Formula; Symmetry; System; Theory; Result
BN; Fmm2, orthorhombic; at 4 GPa; rev-vdW-DF2; lowest optical phonon at the zone centre (negative if imaginary) 726.6 cm⁻¹
CsTlCl2; P-3m1, trigonal; -; GGA-PBEsol; lowest optical phonon at the zone centre (negative if imaginary) 26.42 cm⁻¹
MgCdSe2; P3m1; -; r2SCAN meta-GGA; "lowest optical phonon at the zone centre (negative if imaginary) 46.13 cm⁻¹; mean electronic relative permittivity 5.162; long-wavelength refractive index (mean over directions) 2.272"
spinel MgIn2S4; -; -; WC; lowest optical phonon at the zone centre (negative if imaginary) 46.70 cm⁻¹
B1 VC; -; +1.6% biaxial strain in the (001) plane; RPBE; lowest optical phonon at the zone centre (negative if imaginary) 473.3 cm⁻¹
YSc2GaN4; P4/mmm, tetragonal; -; MACE-MPA-0 (machine-learned potential); lowest optical phonon at the zone centre (negative if imaginary) -213.7 cm⁻¹
CuCNTe; R3m, rhombohedral; -; MACE-MPA-0 (machine-learned potential); lowest optical phonon at the zone centre (negative if imaginary) 69.58 cm⁻¹
Na2TaNbO6; R3; -; r2SCAN meta-GGA; lowest optical phonon at the zone centre (negative if imaginary) 87.96 cm⁻¹